Task: estimate the r²SCAN result for GaZn$_2$SrSi in I4mm, no. 107.
Answer: 3d orbital population per Zn atom (occupied states) 10, barycentre of the filled part of the Zn 3d band referenced to the Fermi energy -7.64 eV, 4s orbital population per Ga atom (occupied states) 1.4, barycentre of the filled part of the Ga 4s band referenced to the Fermi energy -6.73 eV, 4p orbital population per Ga atom (occupied states) 3.2 and barycentre of the filled part of the Ga 4p band referenced to the Fermi energy -2.69 eV

Q: What does r²SCAN+U give for Ce2NCl2F in Ibam?
A: The 5d orbital population per Ce atom (occupied states) is 1.3, the centre of gravity of the occupied Ce 5d states with respect to the top of the valence band is -3.91 eV, the 4f orbital population per Ce atom (occupied states) is 1.2, the centre of gravity of the occupied Ce 4f states with respect to the top of the valence band is -0.27 eV, the 2p orbital population per N atom (occupied states) is 3.8 and the centre of gravity of the occupied N 2p states with respect to the top of the valence band is -2.21 eV.

Task: estimate the r²SCAN+rVV10 result for C20H14Cl2N2 in P-1.
Answer: 2p orbital population per C atom (occupied states) 2.8, centre of gravity of the occupied C 2p states with respect to the top of the valence band -4.65 eV, 1s orbital population per H atom (occupied states) 0.7, centre of gravity of the occupied H 1s states with respect to the top of the valence band -5.51 eV, 2p orbital population per N atom (occupied states) 3.4 and centre of gravity of the occupied N 2p states with respect to the top of the valence band -4.22 eV

Task: estimate the r²SCAN result for Ir$_2$RuLa$_6$ in P2$_1$/c, no. 14.
Answer: 5d orbital population per Ir atom (occupied states) 8.0 and barycentre of the filled part of the Ir 5d band referenced to the Fermi energy -2.57 eV

Task: estimate the r²SCAN+U result for V$_3$Na$_5$F$_{14}$ in Cccm, no. 66.
Answer: 3d orbital population per V atom (occupied states) 2.9, centre of gravity of the occupied V 3d states with respect to the top of the valence band -2.40 eV, 2p orbital population per F atom (occupied states) 5.7 and centre of gravity of the occupied F 2p states with respect to the top of the valence band -4.75 eV

Q: What does r²SCAN+rVV10 give for GaHCl2 in C2/c?
A: The 4s orbital population per Ga atom (occupied states) is 1.0, the centre of gravity of the occupied Ga 4s states with respect to the top of the valence band is -5.61 eV, the 4p orbital population per Ga atom (occupied states) is 1.5, the 1s orbital population per H atom (occupied states) is 1.0, the centre of gravity of the occupied H 1s states with respect to the top of the valence band is -1.85 eV and the 3p orbital population per Cl atom (occupied states) is 5.4.

Q: What does r²SCAN give for LaMnAl4 in Pmma?
A: The 5d orbital population per La atom (occupied states) is 2.4, the barycentre of the filled part of the La 5d band referenced to the Fermi energy is -2.39 eV, the 4f orbital population per La atom (occupied states) is 0.2, the barycentre of the filled part of the La 4f band referenced to the Fermi energy is -1.37 eV, the 3d orbital population per Mn atom (occupied states) is 6.0 and the barycentre of the filled part of the Mn 3d band referenced to the Fermi energy is -2.25 eV.

Q: What does r²SCAN+rVV10 give for RuNaKCl$_6$ in P$\bar{3}$1c, no. 163?
A: The 3p orbital population per K atom (occupied states) is 6.0, the centre of gravity of the occupied K 3p states with respect to the top of the valence band is -12.35 eV, the 4d orbital population per Ru atom (occupied states) is 6.2, the centre of gravity of the occupied Ru 4d states with respect to the top of the valence band is -3.43 eV, the 3p orbital population per Cl atom (occupied states) is 5.5 and the centre of gravity of the occupied Cl 3p states with respect to the top of the valence band is -2.58 eV.

Task: estimate the r²SCAN+rVV10 result for C$_{14}$H$_{20}$Br$_2$O$_2$ in P2$_1$/c, no. 14.
Answer: 4p orbital population per Br atom (occupied states) 5.0 and centre of gravity of the occupied Br 4p states with respect to the top of the valence band -2.89 eV

Task: estimate the r²SCAN result for AgCu$_2$La$_5$ in I4/mcm, no. 140.
Answer: 5d orbital population per La atom (occupied states) 2.3, barycentre of the filled part of the La 5d band referenced to the Fermi energy -1.34 eV, 4f orbital population per La atom (occupied states) 0.1, barycentre of the filled part of the La 4f band referenced to the Fermi energy -1.14 eV, 3d orbital population per Cu atom (occupied states) 9.7 and barycentre of the filled part of the Cu 3d band referenced to the Fermi energy -3.19 eV

Task: estimate the r²SCAN result for Al$_{12}$NiLa$_4$ in Im$\bar{3}$m, no. 229.
Answer: 5d orbital population per La atom (occupied states) 2.8, barycentre of the filled part of the La 5d band referenced to the Fermi energy -2.37 eV, 4f orbital population per La atom (occupied states) 0.1, barycentre of the filled part of the La 4f band referenced to the Fermi energy -1.44 eV, 3d orbital population per Ni atom (occupied states) 8.9 and barycentre of the filled part of the Ni 3d band referenced to the Fermi energy -2.18 eV

Q: What does r²SCAN give for Sn$_2$MgScBa in I$\bar{4}$m2, no. 119?
A: The 5p orbital population per Ba atom (occupied states) is 6.0, the barycentre of the filled part of the Ba 5p band referenced to the Fermi energy is -13.92 eV, the 3d orbital population per Sc atom (occupied states) is 1.8, the barycentre of the filled part of the Sc 3d band referenced to the Fermi energy is -1.31 eV, the 5s orbital population per Sn atom (occupied states) is 1.6 and the barycentre of the filled part of the Sn 5s band referenced to the Fermi energy is -7.37 eV.

Task: estimate the r²SCAN+U result for FeNi$_3$Y$_4$O$_{12}$ in P$\bar{1}$, no. 2.
Answer: 4d orbital population per Y atom (occupied states) 1.2, barycentre of the filled part of the Y 4d band referenced to the Fermi energy -3.58 eV, 3d orbital population per Ni atom (occupied states) 8.1, barycentre of the filled part of the Ni 3d band referenced to the Fermi energy -3.68 eV, 3d orbital population per Fe atom (occupied states) 5.6 and barycentre of the filled part of the Fe 3d band referenced to the Fermi energy -6.30 eV

Q: What does r²SCAN+rVV10 give for PaNa$_3$Ge$_2$Te$_6$ in C2/m, no. 12?
A: The 5s orbital population per Te atom (occupied states) is 1.7, the centre of gravity of the occupied Te 5s states with respect to the top of the valence band is -10.48 eV, the 5p orbital population per Te atom (occupied states) is 4.5 and the centre of gravity of the occupied Te 5p states with respect to the top of the valence band is -1.88 eV.

Q: What does r²SCAN give for Ga$_5$Zn$_3$Ba$_4$ in P$\bar{6}$m2, no. 187?
A: The 5p orbital population per Ba atom (occupied states) is 6.0, the barycentre of the filled part of the Ba 5p band referenced to the Fermi energy is -13.75 eV, the 3d orbital population per Zn atom (occupied states) is 10, the barycentre of the filled part of the Zn 3d band referenced to the Fermi energy is -7.18 eV, the 4s orbital population per Ga atom (occupied states) is 1.5 and the barycentre of the filled part of the Ga 4s band referenced to the Fermi energy is -5.96 eV.

Q: What does r²SCAN give for Sc$_3$Y$_2$Ge$_4$ in Pnma, no. 62?
A: The 4d orbital population per Y atom (occupied states) is 2.1, the barycentre of the filled part of the Y 4d band referenced to the Fermi energy is -2.27 eV, the 3d orbital population per Sc atom (occupied states) is 1.8, the barycentre of the filled part of the Sc 3d band referenced to the Fermi energy is -1.75 eV, the 4s orbital population per Ge atom (occupied states) is 1.4 and the barycentre of the filled part of the Ge 4s band referenced to the Fermi energy is -8.45 eV.

Task: estimate the r²SCAN result for Al$_3$CoHf in Pnma, no. 62.
Answer: 5d orbital population per Hf atom (occupied states) 3.1, barycentre of the filled part of the Hf 5d band referenced to the Fermi energy -2.08 eV, 3d orbital population per Co atom (occupied states) 8.1, barycentre of the filled part of the Co 3d band referenced to the Fermi energy -1.77 eV, 3p orbital population per Al atom (occupied states) 2.3 and barycentre of the filled part of the Al 3p band referenced to the Fermi energy -3.59 eV

Task: estimate the r²SCAN+rVV10 result for Ga$_2$Ac$_2$S in R$\bar{3}$m, no. 166.
Answer: 6d orbital population per Ac atom (occupied states) 2.1, 5f orbital population per Ac atom (occupied states) 0.3, barycentre of the filled part of the Ac 5f band referenced to the Fermi energy -3.13 eV, 4s orbital population per Ga atom (occupied states) 1.0, barycentre of the filled part of the Ga 4s band referenced to the Fermi energy -6.64 eV and 4p orbital population per Ga atom (occupied states) 2.2

Task: estimate the r²SCAN result for ordered TiGa$_{1.5}$Al$_{1.5}$ in Pmmm, no. 47.
Answer: 3p orbital population per Al atom (occupied states) 2.1 and barycentre of the filled part of the Al 3p band referenced to the Fermi energy -4.65 eV

Q: What does r²SCAN give for EuCuScSeS2 in Cmcm?
A: The 4p orbital population per Se atom (occupied states) is 4.8, the centre of gravity of the occupied Se 4p states with respect to the top of the valence band is -4.27 eV, the 3p orbital population per S atom (occupied states) is 4.8 and the centre of gravity of the occupied S 3p states with respect to the top of the valence band is -4.14 eV.

Q: What does r²SCAN give for La6Pt13In4 in Im-3m?
A: The 5s orbital population per In atom (occupied states) is 1.2, the barycentre of the filled part of the In 5s band referenced to the Fermi energy is -6.79 eV, the 5p orbital population per In atom (occupied states) is 2.1 and the barycentre of the filled part of the In 5p band referenced to the Fermi energy is -3.68 eV.

Q: What does r²SCAN+U+rVV10 give for FeN$_4$H$_{10}$S$_2$O$_8$ in P$\bar{1}$, no. 2?
A: The 3p orbital population per S atom (occupied states) is 1.2, the centre of gravity of the occupied S 3p states with respect to the top of the valence band is -7.52 eV, the 2p orbital population per O atom (occupied states) is 4.9 and the centre of gravity of the occupied O 2p states with respect to the top of the valence band is -4.31 eV.

Q: What does r²SCAN give for Pd$_4$Sc$_5$Si$_6$ in Immm, no. 71?
A: The 3d orbital population per Sc atom (occupied states) is 1.9, the barycentre of the filled part of the Sc 3d band referenced to the Fermi energy is -2.20 eV, the 4d orbital population per Pd atom (occupied states) is 9.3, the barycentre of the filled part of the Pd 4d band referenced to the Fermi energy is -4.05 eV, the 3p orbital population per Si atom (occupied states) is 3.1 and the barycentre of the filled part of the Si 3p band referenced to the Fermi energy is -3.42 eV.

Task: estimate the r²SCAN result for Y2NiAuAl6 in P4mm.
Answer: 3p orbital population per Al atom (occupied states) 2.3 and barycentre of the filled part of the Al 3p band referenced to the Fermi energy -3.23 eV